Computed values

When a germanium atom occupying a gallium lattice site in hafnium gold gallium nitride Hf$_4$AuGaN$_2$ in P$\bar{6}$m2 (sublattice concentration 1/4) is calculated with r2SCAN meta-GGA, the substitutional energy is 0.0 eV.

We ran N12 on a sulfur atom occupying a carbon lattice site in tantalum aluminum carbide Ta$_3$Al$_2$C in P4$_1$32 (sublattice concentration 1/4) and found that its substitutional energy is 0.7 eV.

When an iron atom occupying a zinc lattice site in zinc nitride ZnN$_6$ in C2 (sublattice concentration 1/4) is calculated with HSE06 hybrid DFT, the substitutional energy is 0.0 eV.

We ran r2SCAN+SOC on Zr substituting for W (site 2 of 2) in W2Mo7Pt3 in Pm (1 in 4) (remark: doubtful: it includes the strain energy of another functional's geometry) and found that its substitutional energy is -0.6 eV.